PBE0-D3(BJ)//ωB97X-D3(BJ) predicts that gaseous CoOI2 (name: diiodooxocobalt) (remark: not checked against measurements; not a one-electron transition, so may not be a spectrum's first strong band; probably a little low, as the bonds to iodine come out too short) has an anion vertical detachment energy of 4.50 eV.
ωB97M-V//ωB97X-D3(BJ) predicts that gaseous MnO2F⁻ (anion of: fluorodioxomanganese) (remark: a ground state's spin is unsure) has a ground-state spin multiplicity of 4.
harmonic transition-state theory on rev-vdW-DF2 predicts that SiClF$_{3}$* -> SiF$_{3}$* + Cl* on RhSi(011) with the MnP structure, Si-terminated, in the b < a < c setting (remark: this method missed its lab check on barriers) has a log10 of the forward rate constant in s⁻¹ (200 °C) of 5.0, a log10 of the forward rate constant in s⁻¹ (300 °C) of 6.3, a log10 of the forward rate constant in s⁻¹ (400 °C) of 7.1, a log10 of the backward rate constant in s⁻¹ (300 °C, per site at unit coverages) of -4.2 and a log10 of the reaction probability per collision from the gas (300 °C) of -7.1.
r2SCAN with half a core hole gives an O atom (neighbours In at 2.05 Å (which has 5 O), In at 2.05 Å (5 O), In at 2.08 Å (6 O)) in a-In-Zn-O (cation ratio In:Zn = 1:1) (defect-free, melt-quenched sample 2, broadened by 1 eV, energy scale aligned to the experimental peak of ZnO) (remark: such values missed their lab check; a learned potential made the glass) an onset of the O K-edge absorption (where the cross-section reaches 0.25 Mb) of 531.59 eV, a centroid of the O K-edge absorption (over 528 to 548 eV) of 538.64 eV, a peak energy of the O K-edge absorption (1st of 2 peaks) of 538.6 eV and a peak energy of the O K-edge absorption (2nd of 2 peaks) of 545.1 eV.
r2SCAN predicts that V_OH defect (one H inside an O vacancy) in a-In-Ga-Zn-O with In:Ga:Zn = 1:3:6 (mean across sites) (remark: a learned potential made the glass; not checked against measurements) has a lowest single-hop barrier (charge +1, from H on metal to a hydroxyl) of 1.18 eV and a lowest single-hop barrier (charge +1, H moves among the metals) of 1.44 eV.
HSE06 on r2SCAN geometries gives a Ga atom (bonded to 4 O and 1 H; to 5 O without the defect; 2.08 Å from the defect) at an O vacancy holding one H (charge +1; as H on metal; the missing O was bonded to 2 In and 2 Ga; nearest metals In at 2.2 Å, Ga at 2.4 Å, Ga at 2.4 Å, In at 2.8 Å and Ga at 3.4 Å) in a-In-Ga-O (cation ratio In:Ga = 1:1) (remark: such values missed their lab check; a learned potential made the glass) a quadrupole coupling C_Q of ⁷¹Ga of 22.4 MHz.
HSE06 on r2SCAN geometries predicts that an O atom (bonded to 2 In, 1 Ga and 1 Zn; 3.48 Å from the defect) at an O vacancy (charge 0; the missing O was bonded to 1 In, 1 Ga and 2 Zn; nearest metals Ga at 1.8 Å, Zn at 1.9 Å, Zn at 2.4 Å, In at 2.5 Å and In at 3.4 Å) in non-crystalline In–Ga–Zn oxide with [In]:[Ga]:[Zn] = 3:1:2 (remark: such values missed their lab check; a learned potential made the glass) has a quadrupole coupling C_Q of ¹⁷O of 4.19 MHz.
HSE06 predicts that Ti on Hf's site in monoclinic HfO2 [P21/c] (charge +1, spin 1/2, about C1 symmetry, nucleus: Ti with 7 O at 1.88 to 2.24 Å, part of the defect, 2.07 Å from the atom with the most spin) (remark: transition-metal guests' couplings missed their lab check; the orbital term is left out, and may be large) has an axial ⁴⁷Ti hyperfine coupling b (A∥ = a + 2b) of -0.27 MHz.